With rVV10, we obtain for Sc2CF2 [P-3m1] a shear modulus (Hill average) of 58.96 GPa, a Young's modulus (Hill average) of 142.4 GPa, an elastic constant C11 of 255.2 GPa, an elastic constant C12 of 73.10 GPa and an elastic constant C13 of 56.76 GPa.
With PET-OMat-S (machine-learned potential), we obtain for ScSeH [P-6m2] a shear modulus (Hill average) of 67.66 GPa, a Young's modulus (Hill average) of 158.7 GPa, an elastic constant C11 of 168.5 GPa, an elastic constant C12 of 36.47 GPa, an elastic constant C13 of 33.60 GPa and an elastic constant C33 of 184.2 GPa.
With PBEsol, we obtain for LaIn4AgS8 (lanthanum indium silver sulfide) [R3m] a shear modulus (Hill average) of 14.15 GPa, a Young's modulus (Hill average) of 39.58 GPa, a highest zone-centre vibration of the computed cell of 337.8 cm⁻¹, an energy of mixing from La5AgS8 and In5AgS8 in the F-43m structure of 43.90 meV/atom, a Poisson's ratio (Hill average) of 0.399 and a longitudinal speed of sound in a polycrystal of 4.183 km/s.
Calculations on Fr2Ga2As2O [C2/m] with PET-MAD-S 1.6 (machine-learned potential) yield a shear modulus (Hill average) of 16.75 GPa, a Young's modulus (Hill average) of 41.58 GPa, a Poisson's ratio (Hill average) of 0.241, a longitudinal speed of sound in a polycrystal of 2.781 km/s, a transverse speed of sound in a polycrystal of 1.624 km/s and an elastic Debye temperature of 176.4 K.
With PET-MAD-S 1.6 (machine-learned potential), we obtain for Ti2InS (titanium indium sulfide) [R3m] a shear modulus (Hill average) of 54.97 GPa, a Young's modulus (Hill average) of 141.0 GPa, an elastic constant C11 of 174.4 GPa, an elastic constant C12 of 67.97 GPa, an elastic constant C13 of 79.01 GPa and an elastic constant C33 of 174.3 GPa.
With PBEsol, we obtain for Na2ZnHfSeS3 [Cm] a shear modulus (Hill average) of 5.36 GPa, a Young's modulus (Hill average) of 15.21 GPa, a Poisson's ratio (Hill average) of 0.419, a longitudinal speed of sound in a polycrystal of 3.185 km/s and a transverse speed of sound in a polycrystal of 1.190 km/s.
With MACE-MPA-0 (machine-learned potential), we obtain for HfTaGe [Ima2] a shear modulus (Hill average) of 79.14 GPa, a Young's modulus (Hill average) of 206.2 GPa, a Poisson's ratio (Hill average) of 0.303, a longitudinal speed of sound in a polycrystal of 4.587 km/s, a transverse speed of sound in a polycrystal of 2.440 km/s and an elastic Debye temperature of 309.8 K.
With MACE-MPA-0 (machine-learned potential), we obtain for Sr2ScNbO6 (strontium scandium niobium oxide) [C2/m] a shear modulus (Hill average) of 75.38 GPa, a Young's modulus (Hill average) of 192.3 GPa, a Poisson's ratio (Hill average) of 0.275, a longitudinal speed of sound in a polycrystal of 6.971 km/s, a transverse speed of sound in a polycrystal of 3.881 km/s and an elastic Debye temperature of 539.4 K.
With PET-MAD-S 1.6 (machine-learned potential), we obtain for YGaAlN3 [P63mc] a shear modulus (Hill average) of 29.00 GPa, a Young's modulus (Hill average) of 81.90 GPa, an elastic constant C11 of 234.8 GPa, an elastic constant C12 of 105.6 GPa, an elastic constant C13 of 106.1 GPa and an elastic constant C33 of 295.0 GPa.
With PET-MAD-S 1.6 (machine-learned potential), we obtain for NaRhTe2 (sodium rhodium telluride) [P-3m1] a shear modulus (Hill average) of 22.20 GPa, a Young's modulus (Hill average) of 57.49 GPa, an elastic constant C11 of 97.72 GPa, an elastic constant C12 of 39.25 GPa, an elastic constant C13 of 31.06 GPa and an elastic constant C33 of 50.15 GPa.
With LDA, we obtain for In3PSb2 [Imm2] a shear modulus (Hill average) of 25.28 GPa, a Young's modulus (Hill average) of 65.41 GPa, a Poisson's ratio (Hill average) of 0.294, a Vickers hardness (empirical estimate) of 3.818 GPa, a longitudinal speed of sound in a polycrystal of 3.927 km/s and a transverse speed of sound in a polycrystal of 2.123 km/s.
With PET-OMat-S (machine-learned potential), we obtain for Zn3Sn intermetallic [R-3m] a shear modulus (Hill average) of 20.47 GPa, a Young's modulus (Hill average) of 54.28 GPa, an elastic constant C11 of 83.69 GPa, an elastic constant C12 of 55.93 GPa, an elastic constant C13 of 15.11 GPa and an elastic constant C33 of 128.1 GPa.
Calculations on Pb2HgS3 (lead mercury sulfide) [C2/m] with PBEsol yield a shear modulus (Hill average) of 20.34 GPa, a Young's modulus (Hill average) of 53.42 GPa, a Poisson's ratio (Hill average) of 0.313, a longitudinal speed of sound in a polycrystal of 3.048 km/s, a transverse speed of sound in a polycrystal of 1.590 km/s and an elastic Debye temperature of 182.5 K.
With PET-OMat-S (machine-learned potential), we obtain for Al2In [C2/m] a shear modulus (Hill average) of 12.26 GPa, a Young's modulus (Hill average) of 33.86 GPa, a Poisson's ratio (Hill average) of 0.381, a longitudinal speed of sound in a polycrystal of 3.751 km/s, a transverse speed of sound in a polycrystal of 1.645 km/s and an elastic Debye temperature of 201.6 K.
With SevenNet-l3i5 (machine-learned potential), we obtain for Y5SbP4 [Immm] a shear modulus (Hill average) of 42.19 GPa, a Young's modulus (Hill average) of 108.1 GPa, a Poisson's ratio (Hill average) of 0.281, a longitudinal speed of sound in a polycrystal of 5.412 km/s, a transverse speed of sound in a polycrystal of 2.989 km/s and an elastic Debye temperature of 342.5 K.
With MACE-MPA-0 (machine-learned potential), we obtain for NiAlP [F-43m] a shear modulus (Hill average) of 25.99 GPa, a Young's modulus (Hill average) of 73.24 GPa, an elastic constant C11 of 150.6 GPa, an elastic constant C12 of 125.5 GPa, an elastic constant C44 of 42.07 GPa and a Poisson's ratio (Hill average) of 0.409.
With PBEsol, we obtain for Ga7As6Sb [I-4m2] a shear modulus (Hill average) of 40.68 GPa, a Young's modulus (Hill average) of 101.2 GPa, an elastic constant C11 of 127.8 GPa, an elastic constant C12 of 23.05 GPa and an elastic constant C13 of 47.07 GPa.
With Stillinger-Weber (force field), we obtain for HgZn4SSe4 [R3m] a shear modulus (Hill average) of 26.33 GPa, a Young's modulus (Hill average) of 69.65 GPa, an elastic constant C11 of 99.89 GPa, an elastic constant C12 of 47.25 GPa, an elastic constant C13 of 46.00 GPa and an elastic constant C33 of 111.1 GPa.
With LDA, we obtain for CaCdH2O2F2 [Pm] a shear modulus (Hill average) of 26.83 GPa, a Young's modulus (Hill average) of 73.65 GPa, a highest zone-centre vibration of the computed cell of 3214 cm⁻¹, an energy of mixing from CaHOF and CdHOF in the Pmn21 structure of -5.361 meV/atom, a Poisson's ratio (Hill average) of 0.373 and a longitudinal speed of sound in a polycrystal of 5.587 km/s.
Calculations on In5AsSb4 [Imm2] with PBEsol yield a shear modulus (Hill average) of 21.56 GPa, a Young's modulus (Hill average) of 55.72 GPa, a Poisson's ratio (Hill average) of 0.292, a Vickers hardness (empirical estimate) of 3.255 GPa, a longitudinal speed of sound in a polycrystal of 3.599 km/s and a transverse speed of sound in a polycrystal of 1.950 km/s.
Calculations on Ta4CuPtAl4 intermetallic [Amm2] with PET-OMat-S (machine-learned potential) yield a shear modulus (Hill average) of 69.06 GPa, a Young's modulus (Hill average) of 181.6 GPa, a Poisson's ratio (Hill average) of 0.315, a longitudinal speed of sound in a polycrystal of 4.752 km/s, a transverse speed of sound in a polycrystal of 2.471 km/s and an elastic Debye temperature of 326.7 K.
With PET-OMAD-S (machine-learned potential), we obtain for SrCd3C4N8 [R-3m] a shear modulus (Hill average) of 23.24 GPa, a Young's modulus (Hill average) of 63.76 GPa, an elastic constant C11 of 103.4 GPa, an elastic constant C12 of 50.99 GPa, an elastic constant C13 of 68.97 GPa and an elastic constant C33 of 217.2 GPa.
Calculations on CuInAg [P21/m] with MACE-MPA-0 (machine-learned potential) yield a shear modulus (Hill average) of 17.07 GPa, a Young's modulus (Hill average) of 47.68 GPa, a Poisson's ratio (Hill average) of 0.397, a longitudinal speed of sound in a polycrystal of 3.314 km/s, a transverse speed of sound in a polycrystal of 1.371 km/s and an elastic Debye temperature of 178.1 K.
With PET-OMat-S (machine-learned potential), we obtain for Ba2TiPtO6 (barium titanium platinum oxide) [Fm-3m] a shear modulus (Hill average) of 83.65 GPa, a Young's modulus (Hill average) of 213.2 GPa, an elastic constant C11 of 257.9 GPa, an elastic constant C12 of 107.2 GPa, an elastic constant C44 of 89.68 GPa and a Poisson's ratio (Hill average) of 0.274.